Simulation summary

PBEsol (partly with r2SCAN force constants) + T-matrix and Boltzmann transport gives Li at an interstitial site (Li_i) in zinc-blende SiC (defect charge +1, concentration 1e20 cm⁻³, carrier-phonon scattering not included) (remark: the same calculation in r2SCAN missed its lab check on dopants that give free carriers; the defect's scattering is probably a little low; may not be converged in the phonon mesh) a reduction of the lattice thermal conductivity at 300 K of 24 % and an added thermal resistivity at 300 K of 0.64 m K/kW.
r²SCAN gives Au on Si's site next to Sb on Si's site in diamond cubic Si (Fd-3m) (net spin 2 μB at charge 0 and 1 μB at charge -1) (remark: the spin is unsure; such energies were too low in their lab check) a vertical emission energy if radiative (electron capture at charge 0) of 0.09 eV, a vertical photoionization energy (electron release from charge -1) of 0.33 eV, a vertical emission energy if radiative (hole capture at charge -1) of 0.44 eV and a vertical photoionization energy (hole release from charge 0) of 0.68 eV.
PBEsol ΔSCF on r2SCAN+rVV10 geometries gives an O atom (bonded to C, and to Ir of the surface; accepting an H bond from O) of intact adsorbed acetylacetone (enol) on clean Ir(111) surface (adsorbed at an areal density of 0.98/nm²) (remark: its lab check passed, but had no case like this) a core-level O 1s binding energy (from the Fermi level, calibrated to one measured line) of 530.57 eV.
RPBE gives a lone Ru adatom on the Zr-alloyed Cu(100) surface, with Zr in 25% of top-layer sites (remark: the same calculation in r2SCAN+rVV10 missed its lab check on metal adatoms; a lower site may have been missed; the adatom is metastable, as it's lower once it enters or rearranges the surface; probably depends on the cell's size; the added element's arrangement is assumed) an adsorption energy from the free atom (negative if bound) of -5.076 eV.
B2GP-PLYP-D3(BJ)//ωB97X-D3(BJ) predicts that the gas-phase ion-pair formation e⁻ + AcOMe → CH3OC(O)CH2⁺ (rearranged) + H⁻ + e⁻ (parent molecule: methyl acetate) (remark: not checked against measurements) has a thermochemical threshold energy at 0 K of 12.06 eV.
detailed balance with unit sticking on optB88-vdW//rev-vdW-DF2 predicts that IrF4 adsorbed on the Al/Ir termination of IrAl(110) (remark: the same calculation in rev-vdW-DF2 missed its lab check on binding energies) has a log10 of the desorption rate constant in s⁻¹ (200 °C) of -37.5, a log10 of the desorption rate constant in s⁻¹ (300 °C) of -27.8 and a log10 of the desorption rate constant in s⁻¹ (400 °C) of -21.0.
PBEsol on HSE06 geometries predicts that the vacancy–Sn complex (V_Ga–Sn_Ga) in indium gallium zinc oxide InGaZnO4 (P2/m, monoclinic) (Ga/Zn order: rows, net charge: -1, spin: 1/2, symmetry: ~C1) (remark: this charge is never the stable one) has a net spin on all the Ga atoms of -0.01 electrons, a net spin on all the In atoms of 0.00 electrons, a net spin on all the O atoms of 0.92 electrons, a net spin on all the Sn atoms of 0.00 electrons and a net spin on all the Zn atoms of 0.09 electrons.
ωB97M-V//ωB97X-D3(BJ) predicts that gaseous C2H5 (name: ethyl radical) has an adiabatic ionization energy of 7.99 eV.
RPBE gives a Mn atom occupying an Al lattice site (Mn_Al) in intermetallic Al3Sc (Pm-3m, cubic) a local magnetic moment of the Mn defect atom along the cell's of 3.18 μB.
rev-vdW-DF2//PBE0-D3(BJ) gives the gas-phase reaction CH2CHCHCCH2 → CH2CHCCCH2 + H (remark: not checked against measurements) a reaction enthalpy at 298 K of 350.8 kJ/mol.
RPBE//rev-vdW-DF2 gives the reaction Ru(C6H6)(tmm)(g) + 17/6 chd(g) → Ru(s) + 23/6 C6H6(g) + 2 C2H4(g) + 11/6 H2(g) (chd: 1,3-cyclohexadiene, tmm: trimethylenemethane) (remark: this method missed its lab check, putting depositions too far uphill) an electronic reaction energy of -2.29 eV, a reaction free energy with each gas at 1 bar (200 °C) of -5.22 eV, a reaction free energy with each gas at 1 bar (300 °C) of -5.74 eV and a reaction free energy with each gas at 1 bar (400 °C) of -6.25 eV.
r2SCAN + a Boltzmann size-effect model predicts that hexagonal WC (P-6m2) ((0001) top surface, current along [11-20], single crystal with fully diffuse surfaces) (remark: not checked against measurements; its bulk resistivity comes from a calculation that missed its lab check) has a square-wire resistivity at 295 K (5 nm wide) of 53.9 μΩ cm, a square-wire resistivity at 295 K (10 nm wide) of 34.2 μΩ cm and a square-wire resistivity at 295 K (20 nm wide) of 23.6 μΩ cm.